Simulation summary

PBEsol run on tetragonal O6Sr2TiZr (space group No. 123) (remark: doubtful) finished: directional harmonic mean hole mass ⟨1/mh*⟩⁻¹ = 1.350 m0
PBE run on rhombohedral KLiNb2O6 (space group No. 155) finished: directional harmonic mean hole mass ⟨1/mh*⟩⁻¹ = 2.048 m0